Q: What does DFT-PBEsol give for the Sb_Al^{×} defect (site 3 of 3) in In2Al3As3Sb2 (space group Imm2) (50-atom supercell, referenced to the pure elements)?
A: The defect formation energy is 1.90 eV.

Q: What does SevenNet-0 (machine-learned potential) give for a neutral Pt-on-Zn antisite (site 1 of 5) in Sr2PtZn7 (space group P-4m2) (30-atom cell, from the pure elements)?
A: The defect formation energy is -0.81 eV.

Task: estimate the DFT-PBEsol result for the Vac_Y^{×} defect in YOs3B2 (space group P6/mmm) (36-atom supercell, referenced to the pure elements).
Answer: defect formation energy 4.69 eV

Task: estimate the DFT (r2SCAN) result for the Vac_Sr^{×} defect in tetragonal SrNbO3 (40-atom supercell, referenced to the pure elements).
Answer: defect formation energy 2.12 eV

Task: estimate the r²SCAN+rVV10 result for the Va_Nb^{×} defect (14-fold site) in Nb3VRu4 (space group P4/mmm) (32-atom supercell, referenced to the pure elements).
Answer: defect formation energy 2.06 eV

Task: estimate the DFT-PBEsol result for the In_Ga^{×} defect (site 4 of 4) in InGa7P8 (space group Amm2) (32-atom supercell, referenced to the pure elements).
Answer: defect formation energy 0.72 eV

Q: What does DFT-PBEsol give for the Zn_Mg^{×} defect (next to 8 Ba and 6 Mg) in Ba4Mg3Zn (space group P4/mmm) (32-atom supercell, referenced to the pure elements)?
A: The defect formation energy is -0.04 eV.

Q: What does MS2 give for a neutral N interstitial in RuRh2 (space group P-3m1) (27-atom cell, Ru-rich) (remark: doubtful: it includes the strain energy of another functional's geometry)?
A: The defect formation energy is 1.26 eV.

Q: What does hybrid DFT (HSE06) give for a neutral As vacancy (site 3 of 3) in Ga6NP2As3 (space group C2) (36-atom cell, from the pure elements) (remark: doubtful: it includes the strain energy of another functional's geometry)?
A: The defect formation energy is 3.15 eV.

Q: What does DFT (r2SCAN) give for the Mg_i^{×} defect in Mg2AgO6I (space group R3) (40-atom supercell, referenced to the pure elements)?
A: The defect formation energy is -2.80 eV.

Task: estimate the DFT (r2SCAN) result for the Al_Nb^{×} defect in MgNbRuAl (space group F-43m) (32-atom supercell, referenced to the pure elements).
Answer: defect formation energy 0.83 eV

Q: What does DFT-PBEsol give for the Vac_Se^{×} defect (site 4 of 6) in Mg3Cd5Se8 (space group Pm) (32-atom supercell, referenced to the pure elements)?
A: The defect formation energy is 3.00 eV.

Task: estimate the mBEEF result for the O_i^{×} defect in TiW2 (space group I4/mmm) (W-rich limit, 27-atom supercell) (remark: doubtful: it includes the strain energy of another functional's geometry).
Answer: defect formation energy -1.74 eV

Q: What does r²SCAN+rVV10 give for the Al_Ti^{×} defect in Ti2AlC (space group R-3m) (28-atom supercell, referenced to the pure elements)?
A: The defect formation energy is 1.75 eV.

Task: estimate the DFT-PBEsol result for the Vac_Mg^{×} defect (next to 1 S and 3 Te) in Mg2STe (space group R3m) (64-atom supercell, referenced to the pure elements) (remark: doubtful).
Answer: defect formation energy 3.38 eV

Task: estimate the LAK result for the Fe_Co^{×} defect in B2 CoFe (space group Pm-3m) (Fe-rich limit, 32-atom supercell) (remark: doubtful: it includes the strain energy of another functional's geometry).
Answer: defect formation energy -0.07 eV